DFT results

Within DFT (PBEsol), Al₂BP₂As in P3m1 is found to have a hole mass (harmonic mean over directions) of 0.279 m_e, a shear modulus (Hill average) of 55.12 GPa, a Young's modulus (Hill average) of 138.5 GPa, an elastic constant C11 of 168.4 GPa and an elastic constant C12 of 50.67 GPa.